Computed values

HSE06 run on pyrochlore LHO [No. 227] finished: net magnetization = 0.00 μB per atom
HSE06 run on Ba₅Hf₅Lu₂O₁₈ [No. 143] finished: net magnetization = 0.00 μB per atom
r2SCAN run on KU2Se6 [Immm] finished: D_calc = 6.57 g cm⁻³, E_compound − E_competing phases = -11 meV/atom, cohesive energy of the solid = 4.39 eV/atom, total density of states (TDOS) at EF = 0.11 per eV per atom
HSE06 run on Fe3O5 [P-1] finished: Eg (HSE06) = 0.76 eV
r2SCAN run on Fe₂NiO₆Ti [No. 146] finished: net magnetization = 0.80 μB per atom
r²SCAN+U run on F₆KVW [No. 8] finished: net magnetization = 0.00 μB per atom
r2SCAN run on B₄MnN₂O₅ [No. 44] finished: bulk modulus = 284 GPa
r2SCAN run on triuranium disilicide [No. 127] finished: maximum local magnetic moment = 2.13 μB, spontaneous magnetization = 0.00 T, absolute DOS spin polarization at EF = 0.0 %, magnetic energy difference ΔE = E_other − EFM (lowest-energy other order) = -21 meV per magnetic atom
r²SCAN+rVV10 run on Br₂HLa [No. 194] finished: volume = 25.4 A^3/atom
r2SCAN run on LaN₂Y [No. 166] finished: net magnetization = 0.00 μB per atom
r2SCAN run on ZnGa3AsTe4 [P1] finished: D_calc = 5.50 g cm⁻³, E_compound − E_competing phases = 12 meV/atom, cohesive energy of the solid = 2.89 eV/atom
r²SCAN+D4 run on GeBrCl4 [P1] finished: net magnetization = 0.00 μB per atom